First-principles data

At the r²SCAN level, Al substituting for Ni at the (111) twin boundary in MnP-type NiSi (substituting for Ni 2.5 Å from the boundary plane, one solute atom per 1.14 nm²) (remark: not checked against measurements) shows a segregation energy from a substitutional site in bulk NiSi (negative if bound) of -0.30 eV.